amorphous In-Ga oxide (In:Ga = 2:1), O atom (bonded to 3 In and 1 Ga at 1.93 to 2.34 Å), defect-free, quenched sample 4 / DFT-r2SCAN (remark: such values missed their lab check; a learned potential made the glass) / ¹⁷O quadrupolar coupling constant C_Q: -1.03 MHz / EFG tensor asymmetry: 0.22
In-Zn-O in the amorphous phase (In:Zn at. ratio 2:1), Zn atom (bonded to 4 O; 3.62 Å from the defect) at interstitial H (charge +1; as a hydroxyl; nearest metals In at 2.6 Å, In at 2.7 Å, In at 3.0 Å, In at 3.1 Å and In at 3.1 Å) / HSE06 on r2SCAN geometries (remark: such values missed their lab check; a learned potential made the glass; includes a lasting rearrangement of the glass) / C_Q (e²qQ/h) of ⁶⁷Zn: 34.8 MHz
individual Rh adatom at the Ir(111) B-step with triangular microfacets / RPBE / E(step foot) − E(terrace): -0.815 eV
Ir_i in amorphous Si4O5N2, charge state +3, averaged over the lowest-energy site in each cell / DFT-r2SCAN (remark: a learned potential made the glass) / Bader charge of Ir: 0.95 e / total magnetic moment: 0.0 μ_B
uncovered β-Ga2O3 (010) surface, ordered monolayer of the phosphonic acid C10H6F17O3P (R-PO(OH)2 → RPO3H* + H*, R = 1H,1H,2H,2H-perfluorodecyl, H* on a surface anion), packing density 2.91 molecules/nm², 2 per supercell / BEEF-vdW on rev-vdW-DF2 geometries (remark: not checked against measurements; the uncoated surface has a lower, rebuilt form; protons moved, so the layer isn't quite the equation's product; includes a rearrangement of the surface) / energy of reaction per attached molecule starting from the unfunctionalised substrate and the gas (negative if downhill): -3.98 eV
tantalum(III) nitride [P-6m2], Cr(Ta), element-rich limits at μi = μi(pure element) or where a vacancy formation energy reaches zero, other compounds neglected / optB86b-vdW on r2SCAN geometries (remark: not checked against measurements) / solution energy of Cr under Ta-rich conditions, relative to bulk Cr: 2.02 eV / solution energy of Cr under N-rich conditions, relative to bulk Cr: -0.65 eV
am-HfO2 with a surface F concentration of 6.7 at./nm², surface Hf atom (bonded to 5 F and O, and to N of the adsorbate; 1.7 Å below the adsorbate-free surface's top heavy atom) beside intact adsorbed N2H4, θ = 0.84 nm⁻² / PBEsol ΔSCF on r2SCAN+rVV10 geometries (remark: its lab check passed, but had no case like this; one small patch, and a learned potential made the glass; the surface is metastable, as it has a lower form; its calibration, in a metal, may not carry over; a bond of the surface opens; less sure for a transition metal in a compound) / EB(Hf 4f7/2) (adsorbate-free surface E_vac = 0, calibrated to one experimental line): 22.79 eV
rock salt GaN with Li on 8.33% of the cation sites and P on 8.33% of the cation sites, stress-free, one quasi-random Ga40Li4P4N48 cell / r2SCAN+rVV10 (remark: this method missed its lab check) / energy difference from the wurtzite phase, E − E_wurtzite: 653.6 meV per formula unit
pre-reaction complex of the gas-phase ligand exchange Mo(CH2CHCH2)4 + Al(CH3)3 → Mo(CH2CHCH2)3(CH3) + Al(CH2CHCH2)(CH3)2, spin multiplicity 1 / ωB97M-V//ωB97X-D3(BJ) (remark: not checked against measurements) / H_rel (298 K, separated reactants as zero): -35.3 kJ mol⁻¹
hydrogen-passivated (2×1) reconstruction of the silicon (001) surface, outside the reaction site, reaction Si4H10(g) → Si2H5* + Si2H5* (dissociative adsorption) at the two atoms of one dimer (bare Si and bare Si), surface supercell of 2.36 nm² / transition-state theory on HSE06-D3(BJ)//r2SCAN+rVV10 with a ωB97M-V cluster correction (remark: r2SCAN+rVV10 missed its lab check on barriers; a lower path may exist) / log rate (base 10, s⁻¹ per free site) with the gas at 1 Torr as the initial state, at 400 °C: 1.1 / log rate (base 10, s⁻¹ per free site) with the gas at 1 Torr as the initial state, at 600 °C: 0.9 / log rate (base 10, s⁻¹ per free site) with the gas at 1 Torr as the initial state, at 800 °C: 0.9 / log rate (base 10, s⁻¹ per free site) with the gas at 1 Torr as the initial state, at 1000 °C: 0.9 / log10 of the rate constant in s⁻¹ from the adsorbed state at 400 °C: 7.7 / log10 of the rate constant in s⁻¹ from the adsorbed state at 600 °C: 9.0
polar o-phase (Pca21) ZrO2 (001) film with 2 layers of metal ions and vacuum on both sides, polar axis along c, 2 H2O adsorbed on each surface per 27 Å² cell / one-shot HSE06 on r2SCAN+rVV10 orbitals and geometries (remark: not checked against measurements; it may have no barrier to the lower form; sensitive to the arrangement of H; only metastable; the k-mesh can miss a band edge) / ionisation energy of the positively polarised face: 6.36 eV / ionisation energy at the polarisation's negative face: 6.62 eV / electron affinity of the positive polar surface: 0.66 eV / electron affinity (negative polarization face): 0.92 eV / computed bandgap energy (counting any surface states): 5.7 eV
argutite (germanium(IV) oxide), (As(Ge) + As(Ge)) complex, charge +1, spin 1/2, about C2v symmetry, nucleus: O with 3 Ge at 1.87 to 1.90 Å, 4.34 Å from the atom with the most spin, mean of 2 alike / DD-PBE0 on HSE06 geometries (remark: this charge is never the stable one) / isotropic ¹⁷O hyperfine constant A_iso: -18.2 MHz / ¹⁷O dipolar hyperfine coupling T (A∥ = a_iso + 2T): -1.35 MHz / eQV_zz/h at the ¹⁷O nucleus: 8.03 MHz / integrated spin magnetization in the atom's Voronoi volume: 0.009 electrons
amorphous In-Ga-Zn-O (In:Ga:Zn = 1:3:6), O atom (bonded to 1 Ga and 3 Zn; 3.62 Å from the defect) at an O vacancy holding one H (charge -1; as H on metal; the missing O was bonded to 1 In, 1 Ga and 2 Zn; nearest metals Zn at 1.6 Å, Zn at 1.8 Å, Ga at 2.2 Å, In at 2.3 Å and Zn at 2.6 Å) / LAK on r2SCAN geometries (remark: such values missed their lab check; a learned potential made the glass; it may ionize in a larger cell; metals trap two of the electrons, and in HSE06 such forms are almost never as stable as charge +1) / ¹⁷O quadrupolar coupling constant C_Q: 1.60 MHz
Pca2_1 Hf0.5Zr0.5O2(111) ferroelectric capacitor with Pt(111) electrodes under short-circuit boundary conditions, 6 cation planes thick, ordered alloy, fcc Pt strained to fit the film, abrupt single-domain model, polarization counted from cubic fluorite, with La in place of all the outermost cations and 1/2 O removed for each outermost cation at its top interface, at the bottom electrode / PBEsol with a finer k-mesh on r2SCAN+rVV10 geometries (remark: the same calculation in r2SCAN+rVV10 missed its lab check; an electrode reconstructed; includes any change in the interface's bonding) / n-type Schottky barrier for P away from the electrode relative to P toward it: 0.09 eV
amorphous In-Ga-Zn-O (In:Ga:Zn = 1:4:1), Zn atom (neighbours O at 1.91, 1.96 and 2.04 Å; H at 1.72 Å; nearest metal Zn at 2.76 Å; 1.72 Å from the defect) at an O vacancy holding two H (charge 0; as two H on metals; the missing O was bonded to 1 In, 1 Ga and 2 Zn; nearest metals Zn at 1.9 Å, Zn at 2.0 Å, In at 2.2 Å, Ga at 2.3 Å and Ga at 3.6 Å) / r2SCAN ΔSCF (remark: not checked against measurements; a learned potential made the glass; includes a lasting rearrangement of the glass) / Zn 2p chemical shift in binding energy, referenced to the average of all Zn sites in the defect-free film: 0.55 eV
clean (0001) surface of ruthenium, band of the C-H stretch of CH3 bonded to N (the 5th highest in wavenumber of 7 such; 2 modes per cell) at the reacting site after the step Ta(NMe2)5 → Ta(NMe2)4* + NMe2*, simulation cell of 1.0 nm² / r2SCAN+rVV10 (remark: such values missed their lab check in r2SCAN+rVV10; the product may have lower forms) / lowest harmonic normal-mode frequency within the band: 2880 cm⁻¹ / maximum harmonic wavenumber among the band's modes: 2904 cm⁻¹